Computed values

formula & symmetry & functional & valence-band separation E$_{v1}$ − E$_{v2}$ [eV] \\
\hline
C11H16Cl2HgN4 & P-1 & r²SCAN+rVV10 & 0.00 \\
rucklidgeite (PbBi2Te4) & R-3m & r²SCAN+rVV10 & 0.48 \\